compound & case & method & remark & harmonic vibrational frequency (intensity-weighted average) [cm^-1] \\
\hline
SiO2(101) (α-cristobalite, 4.9 single silanols/nm²) & band of the scissor of CH2 bonded to C and N (mixed with the scissor of CH2 bonded to two C; 3 modes per cell) at the reacting site after the step O-H* + SiMe3(NC4H8) → O-SiMe2(NC4H8)* + CH4, simulation cell of 1.6 nm² & PBEsol & such values missed their lab check in r2SCAN+rVV10; the product may have lower forms & 1425 \\